DFT results

## h-BN [P63/mmc], Si on B's site next to a vacancy of B, at the measured lattice, charge -1, spin 1/2, about C1 symmetry, nucleus: N with 3 B at 1.44 to 1.47 Å, 2.44 Å from the atom with the most spin
HSE results
principal ¹⁴N hyperfine value (smallest in size): 9.24 MHz
principal ¹⁴N hyperfine value (middle in size): 9.27 MHz
principal ¹⁴N hyperfine value (largest in size): 14.8 MHz
core-polarization part of the isotropic ¹⁴N hyperfine coupling: -1.54 MHz

## wurtzite GaN [P6$_3$mc, hexagonal], gallium-site magnesium next to gallium-site manganese (Mg$_{Ga}$–Mn$_{Ga}$), charge 0, spin 3/2, about Cs symmetry, nucleus: N with 1 Mn at 1.81 Å, 2 Ga at 1.97 to 1.98 Å and 1 Mg at 2.12 Å, 1.81 Å from the atom with the most spin
HSE results
principal ¹⁴N hyperfine value (smallest in size): -0.80 MHz
principal ¹⁴N hyperfine value (middle in size): -2.89 MHz
principal ¹⁴N hyperfine value (largest in size): -8.62 MHz
core-polarization part of the isotropic ¹⁴N hyperfine coupling: 2.12 MHz

## wurtzite AlN, aluminum-site hafnium next to aluminum-site scandium (Hf$_{Al}$–Sc$_{Al}$), charge 0, spin 1/2, about C1 symmetry, nucleus: N with 2 Al at 1.83 to 1.85 Å, 1 Hf at 2.02 Å and 1 Sc at 2.07 Å, 2.07 Å from the atom with the most spin
HSE results
principal ¹⁴N hyperfine value (smallest in size): -1.56 MHz
principal ¹⁴N hyperfine value (middle in size): -1.74 MHz
principal ¹⁴N hyperfine value (largest in size): 3.74 MHz
core-polarization part of the isotropic ¹⁴N hyperfine coupling: -0.70 MHz